We ran HSE on V₄Al₆Ca₅O₂₄ [I4₁22] and found that its calculated band-gap energy is 3.43 eV.
When ReVCr₂₂O₇₂ [Cm] is calculated with HSE, the calculated band-gap energy is 1.67 eV.
When Ra2Pa2O7 [Fd-3m] is calculated with r²SCAN, the magnetic moment per atom is 0.00 μB per atom.
We ran r²SCAN on AlCo₄Fe₆Mn [P4/nmm] and found that its ΔEf is -0.21 eV atom⁻¹.
We ran r2SCAN+rVV10 on the (001) surface of InAg₃F₆ [P2₁/c] (atoms: as cut) and found that its ionization potential (semilocal DFT) is 5.60 eV and its E_vac − E_CBM (semilocal DFT) is 4.39 eV.
When Ba4Ag3Si20 [R3c] is calculated with r²SCAN, the crystallographic density Dx is 4.13 g/cm3, the decomposition energy ΔEd (compound minus competing phases) is 39 meV per atom, the crystal binding energy relative to isolated atoms is 4.27 eV atom⁻¹ and the DOS(EF) is 0.28 per eV per atom.
We ran r2SCAN+rVV10 on the (10-14) surface of MgBeF4 [P3121] and found that its surface formation energy is 0.50 J m⁻².
When Hf₂PtSr₃O₉ [P2₁/c] is calculated with HSE, the calculated minimum direct band gap is 4.20 eV.
We ran r²SCAN on the (211) surface of AlCoSr₂O₆ [Fm-3m] and found that its E_vac − EF is 5.72 eV.
We ran r²SCAN on La3Ir2Zn [Pnma] and found that its K0 is 61 GPa.
We ran an estimate of Ce³⁺'s light (r2SCAN+U ΔSCF and a learned potential's force constants) on Gd₂Si₂O₇ [P2₁/c] and found that its Ce(III) luminescence Stokes shift (est.) is 0.30 eV and its estimated PL linewidth of each Ce(III) doublet component at room temperature is 228 meV.
We ran r²SCAN on IrScBa [P4/nmm] and found that its K0 is 21 GPa.